antiparallel bilayer of WSe2 in AbA CbC stacking, atomic planes listed from the bottom, A/B/C for anions and a/b/c for cations | rev-vdW-DF2 (remark: not checked against measurements) | VB edge position relative to E_vac on the upper side -5.283 eV | conduction band minimum relative to the top vacuum level -3.861 eV
vacuum-separated ZrO₂ (010) slab containing 2 cation planes and constructed from the non-centrosymmetric orthorhombic structure (space group Pca2_1), polar c axis, coverage of 2 H₂O per 27 Å² on each face | HSE06 on r2SCAN+rVV10 geometries (remark: the same calculation in r2SCAN+rVV10 missed its lab check) | surface energy per unit area (mean of both faces, relative to the crystal and free H2O at 0 K) -0.02 J/m²
gas-phase reaction SnH3(NH2) → SnH2 + NH3 | CCSD(T)//PBE0-D3(BJ) (remark: not checked against measurements) | ΔH_rxn at 298 K 62.6 kJ/mol
Si nitride Si-N bond cleavage by OH⁻ (Si(NH₂)₂(OH)-NHSiH₃ cluster, aqueous phase), 1 further explicit water, etchant at 1 mol/L, associative path | ωB97M-V/C-PCM//B3LYP-D4 (remark: this method missed its lab check; the change with temperature is unreliable; with so few waters the separated reactants lie too high, so the etchant seems too reactive; ωB97M-V's Si-N barriers are far below those from measured etch rates) | log10 k (Eyring, per bond, k in s⁻¹, 80 °C, 1 M etchant) 5.2
H interstitial in 1:2:1 (In:Ga:Zn) amorphous In-Ga-Zn oxide, mean of the values at the individual sites | DFT-HSE06 (remark: a learned potential made the glass; not checked against measurements) | Ea,min (single proton hop to another O, q = +1) 0.79 eV
cleavage of adsorbed BHOC(CF₃)(CHC(CF₃)(O)) into surface-bound hexafluoroacetylacetonate and BH on the (111) face of iridium, hfac: hexafluoroacetylacetonate | rev-vdW-DF2 (remark: not checked against measurements) | reaction energy E_rxn, non-interacting separate adsorbates 0.13 eV
C (Fd-3m), In on C's site | DFT-r2SCAN | net atomic charge of In from Bader analysis, defect charge state +1 1.39 e | net atomic charge of In from Bader analysis, defect charge state 0 1.34 e | net atomic charge of In from Bader analysis, defect charge state -1 1.30 e
clean m-HfO₂(1̄11), surface Hf atom (bonded to 6 O, and to F of the adsorbate; 1.1 Å below the adsorbate-free surface's top heavy atom) beside intact adsorbed hexafluoroacetylacetone (enol), adsorbate coverage of 0.76 per nm² | PBEsol ΔSCF on r2SCAN+rVV10 geometries (remark: its lab check passed, but had no case like this; its calibration, in a metal, may not carry over; at best metastable, as a reacted form is lower; less sure for a transition metal in a compound) | Hf 4f7/2 core-electron binding energy (CEBE) from the adsorbate-free substrate's vacuum level on a scale anchored to one measured line 21.38 eV